Computed values

Q: What does r2SCAN give for nitrogen incorporated in place of oxygen in an amorphous InGaZnO4 network quenched at 270 kelvin per picosecond (at an O site originally bonded to Ga at 1.87 Å, Ga at 1.92 Å, In at 2.18 Å, Zn at 2.22 Å) (remark: a learned potential made the glass; not checked against measurements, and a related check on crystals missed; a single hole may be bound too weakly; one site in one model; may include the glass's own relaxation)?
A: The (+/0) charge transition level below the CBM is 0.86 eV, the (0/−) charge transition level below the CBM is 0.61 eV, the (+/0) charge transition level above the VBM is 0.30 eV and the (0/−) charge transition level above the VBM is 0.55 eV.